According to r²SCAN+rVV10 with HSE06 band edges, CuAlSe$_{2}$ (101) [I-42d] on BN (0001) [P6$_{3}$/mmc] has a valence offset (film less substrate) of 0.70 eV and a conduction offset (film less substrate) of -2.51 eV.

According to r²SCAN+rVV10 with dielectric-dependent hybrid r²SCAN band edges, CuGaTe$_{2}$ (110) [I-42d] on CuInSe$_{2}$ (110) [I-42d] has a valence offset (film less substrate) of 0.57 eV.

At the r²SCAN+rVV10 with HSE06 band edges level, CaH$_{2}$ (011) [Pnma] on RbF (100) [Fm-3m] shows a valence offset (film less substrate) of 4.05 eV and a conduction offset (film less substrate) of 0.44 eV.

At the HSE06 level, GaAs (110) [F-43m] on ZnSnAs$_{2}$ (110) [I-42d] (remark: not checked against measurements) shows a valence offset (film less substrate) of -0.12 eV and a conduction offset (film less substrate) of 0.55 eV.

According to r²SCAN+rVV10 with HSE06 band edges, SrS (100) [Fm-3m] on ZrO$_{2}$ (110) [Pca2$_{1}$] has a valence offset (film less substrate) of 1.39 eV and a conduction offset (film less substrate) of -0.70 eV.

According to r²SCAN+rVV10, CuGaSe$_{2}$ (103) [I-42d] on AgAlS$_{2}$ (103) [I-42d] (remark: not checked against measurements) has a valence offset (film less substrate) of 1.23 eV and a conduction offset (film less substrate) of -0.71 eV.

According to r²SCAN+rVV10 with HSE06 band edges, KZnF$_{3}$ (100) [Pm-3m] on Bi$_{2}$O$_{2}$Se (103) [I4/mmm] has a valence offset (film less substrate) of -2.06 eV.

At the r²SCAN+rVV10 with HSE06 band edges level, ZnGa$_{2}$Se$_{4}$ (001) [I-4] on La$_{2}$O$_{2}$S (01-11) [P-3m1] shows a valence offset (film less substrate) of 1.17 eV and a conduction offset (film less substrate) of -0.48 eV.